Simulation summary

r2SCAN+U gives trigonal LiVMoCl6 in P312, No. 149 an average volume per atom of 23.0 Å3/atom.

r2SCAN gives rhombohedral LiAl(CN2)2 in R-3m, No. 166 an average volume per atom of 9.7 Å3/atom.

r2SCAN+rVV10 predicts that rhombohedral thallium sesquichloride in R-3, No. 148 has an average volume per atom of 31.0 Å3/atom.

r2SCAN predicts that FePtSb4 in P2/m has an average volume per atom of 22.3 Å3/atom.